* MgYPd5As2 (magnesium yttrium palladium arsenide) (space group No. 123): r2SCAN electronic density of states near the Fermi level (within about 0.4 eV) 0.292 states/eV per atom, G_Hill 32.84 GPa, Hill Young's modulus E_H 90.87 GPa, single-crystal elastic constant C11 192.3 GPa, single-crystal elastic constant C12 65.72 GPa, single-crystal elastic constant C13 123.3 GPa
* TaSn2Pt2Se10 (tantalum tin platinum selenide) (space group No. 164): rev-vdW-DF2 electronic density of states near the Fermi level (within about 0.4 eV) 0.235 states/eV per atom
* Pt4Ni2GeSi2 (space group Pm), In substituting for Si (site 2 of 2), 1 in 8: PBEsol electronic density of states near the Fermi level (within about 0.4 eV) 0.317 states/eV per atom
* Ag2La4HgSn intermetallic (space group No. 47), substitutional Cd impurity at the Ag site (CdAg) (site 2 of 2), 12.5% Cd: PBEsol electronic density of states near the Fermi level (within about 0.4 eV) 0.961 states/eV per atom